Simulation summary

When rocksalt potassium chloride (No. 225) (under 1 GPa pressure) is calculated with HSE06@PBE, the computed smallest direct gap is 6.643 eV. In the lab, KCl (rock-salt, Fm-3m) at ambient pressure shows a band gap of 8.5 eV (approximate).
When Pt₂NiGe₂ (No. 38) (+1% strain applied along the [100] axis) is calculated with PBE, the DOS near EF (about ±0.2 eV) is 0.430 states/eV per atom, the energy relative to the unstrained structure is 0.512 meV/atom and the axial stress under uniaxial loading (tensile positive) is 1.018 GPa.